Computed values

Ta4N5 (No. 87) by phonons alone in PBEsol, at 300 K => electron MFP at 300 K 4.7 nm
Li5Ni3N3 (No. 189) by phonons alone in PBEsol, at 300 K => electron MFP at 300 K 35.3 nm
CoGe2 (No. 64) by phonons alone in r²SCAN, at 300 K => electron MFP at 300 K 10.7 nm, electron-phonon resistivity ρe-ph at T = 300 K 18.11 μΩ cm [lab value: CoGe2 (phase not stated): resistivity 35 μΩ cm]
ScRh6SiP3 (No. 174) by phonons alone in PBEsol, at 300 K => electron MFP at 300 K 2.5 nm
rock-salt YAs (No. 225) by phonons alone in PBEsol, at 300 K => electron MFP at 300 K 27.6 nm
LuCu4Be (No. 160) by the Boltzmann equation for a metal (on r²SCAN's electron-phonon coupling, with PBEsol's spin-orbit correction) => electron MFP at 300 K 9.0 nm, resistivity due to phonon scattering at 300 K, calculated with the r2SCAN functional and any correction for spin-orbit interaction 14.48 μΩ cm, line resistivity at 8 nm linewidth and 300 K (square cross-section, r2SCAN with any spin-orbit coupling correction) 28.4 μΩ cm, τ_Drude (300 K, r2SCAN, SOC-corrected where applicable) 13.1 fs, resistivity along the most resistive direction divided by that along the least resistive (r²SCAN, any spin-orbit correction included) 1.09, electrical resistivity due to phonon scattering at 300 K in the direction of highest conductivity (r²SCAN plus any spin-orbit coupling correction) 13.65 μΩ cm
TiPt8 (No. 139) by the Boltzmann equation for a metal (on r²SCAN's electron-phonon coupling, with PBEsol's spin-orbit correction) => electron MFP at 300 K 5.6 nm, electron-phonon resistivity ρe-ph at T = 300 K 19.16 μΩ cm, line resistivity at 8 nm linewidth and 300 K (square cross-section, r2SCAN with any spin-orbit coupling correction) 25.7 μΩ cm, τ_Drude (300 K, r2SCAN, SOC-corrected where applicable) 11.3 fs, resistivity along the most resistive direction divided by that along the least resistive (r²SCAN, any spin-orbit correction included) 1.23, electrical resistivity due to phonon scattering at 300 K in the direction of highest conductivity (r²SCAN plus any spin-orbit coupling correction) 16.73 μΩ cm
In5Bi2Te (No. 8) by phonons alone in r²SCAN, at 300 K => electron MFP at 300 K 3.52 nm